{"formula": "Ta4NbRh", "sg": "Cmmm", "xc": "r2SCAN meta-GGA", "shear modulus μ [GPa]": 90.2, "elastic modulus [GPa]": 238, "Poisson coefficient": 0.32, "ρ_calc [g/cm3]": 14.9, "bulk modulus of elasticity [GPa]": 220, "universal anisotropic index": 0.05}
{"formula": "MgSnTe2", "sg": "P3m1, #156", "xc": "r2SCAN+rVV10", "elastic constant C11 [GPa]": 59.4, "elastic constant C12 [GPa]": 25.6, "elastic constant C13 [GPa]": 25.1, "elastic constant C33 [GPa]": 52.3, "elastic constant C44 [GPa]": 11.0, "elastic constant C14 [GPa]": 4.9}
{"formula": "Rb3Mn2Cl8", "sg": "C2/m, #12", "xc": "r2SCAN meta-GGA", "mean local plus induced spin moment per Mn atom [μB]": 4.49}
{"formula": "Ca2LuNbO6", "sg": "P21/c, #14", "xc": "r2SCAN shifted to the HSE06 gap", "n (λ = 589 nm, E at 55° to c)": 2.06, "index of refraction at 21° to the a-axis for a wavelength of 589 nm": 2.08, "n (E ∥ b, λ = 589 nm)": 2.08}
{"formula": "Sr3Al2ZrO9", "sg": "P-3m1", "xc": "HSE06 hybrid DFT", "maximum absolute site-projected moment within O spheres [μB]": 0.38}
{"formula": "CuAu3Te2", "sg": "R-3m, #166", "xc": "r2SCAN + SOC", "valence-band spin splitting [meV]": 0.00, "coefficient α of the SOC-induced valence-band spin splitting [eV Å]": 0.00, "SOC-induced conduction-band spin splitting [meV]": 0.00, "conduction band spin splitting parameter αc [eV Å]": 0.00}
{"formula": "Zr6PtZn5", "sg": "Immm, #71", "xc": "r2SCAN meta-GGA", "occupation n_4d per Zr atom": 3.4, "DOS-weighted average of E − EF over occupied Zr 4d states [eV]": -2.04, "occupation n_5d per Pt atom": 8.9, "DOS-weighted average of E − EF over occupied Pt 5d states [eV]": -4.06, "occupation n_3d per Zn atom": 9.9, "DOS-weighted average of E − EF over occupied Zn 3d states [eV]": -7.49}
{"formula": "NpZr2F11", "sg": "Ibam", "xc": "r2SCAN+U", "magnetisation μ0M [T]": 0.21}